ωB97X-D3(BJ) gives gaseous PdMe2(PMe3)⁺ (doublet, rearranged, cation of: dimethyl(trimethylphosphine)palladium) a zero point energy (ZPE) of 5.206 eV.
HSE06 on r²SCAN geometries predicts that an O atom (bonded to 3 Ga; 2.76 Å from the defect) at an O vacancy (charge 0; the missing O was bonded to 2 Ga and 1 Zn; nearest metals Zn at 1.6 Å, Ga at 1.7 Å, Ga at 2.4 Å, Ga at 3.1 Å and Ga at 3.2 Å) in amorphous Ga-Zn-O with Ga:Zn = 2:1 (remark: such values missed their lab check; a learned potential made the glass) has a ¹⁷O quadrupole coupling C_Q (eQV_zz/h) of 6.80 MHz.
r²SCAN gives an O atom (bonded to 3 In and 1 Zn; 3.67 Å from the defect) at an O vacancy holding one H (charge +1; as H on metal; the missing O was bonded to 3 In; nearest metals In at 1.9 Å, In at 2.0 Å, In at 2.1 Å, Zn at 3.5 Å and In at 3.5 Å) in amorphous In-Zn-O with In:Zn = 5:1 (remark: such values missed their lab check; a learned potential made the glass) a ¹⁷O quadrupole coupling C_Q (eQV_zz/h) of 2.10 MHz and an EFG asymmetry parameter η of 0.54.
HSE06 ΔSCF on r²SCAN+rVV10 geometries predicts that a C atom (in CH2; bonded to 2 H, and to C and Si of the surface) of reacted CH2 (turned into C2H5 (with CH3 from the slab, on Si)) on α-cristobalite SiO₂(101) surface with 2.4 OSi(CH3)3 and 2.4 OH groups per nm² (areal coverage of 0.61 per square nanometer) (remark: not checked against measurements; one of several forms of this termination; other products may be lower) has a C 1s chemical shift referenced to the carbon atom bonded to 4 H in the free CH₄ molecule of -2.00 eV.